compound, case, theory, remark, log10 of the uptake rate on Co(0001) over that on SiO2 (150 °C), log10 of the uptake rate on Co(0001) over that on SiO2 (250 °C)
pristine Co(0001) compared to a-SiO2 with a surface OH density of 4.1 per nm², "initial uptake of HfCl4 after the inhibitor bis(dimethylamino)dimethylsilane (100 Pa; a layer with a one-molecule gap in each cell wherever it stays, which leaves Co(0001) with none), precursor pressure of 10 Pa", transition-state theory on rev-vdW-DF2//r2SCAN+rVV10 (no better than guessing on published processes), "this method missed its lab check on sticking probabilities; first steps on ideal surfaces, not a film's selectivity; one patch of a glass that a learned potential made; the slab has a lower form; this approach missed its lab check on selectivity; uptake on Co(0001) may be too high; uptake on SiO2 may be too high", 2.3, 2.8